DFT results

[a calculation of effective masses (r2SCAN on HSE06's structure, without spin-orbit coupling)] K2NiF4-type barium orthostannate: average hole effective mass = 2.19 m_e, electron effective mass for density of states calculations = 0.40 m_e, smallest principal value of the conduction-band effective mass tensor = 0.40 m_e, electron effective mass in the heaviest direction = 0.42 m_e, energy separation to the next conduction band at the CBM = 1.29 eV, valence-band DOS effective mass = 5.68 m_e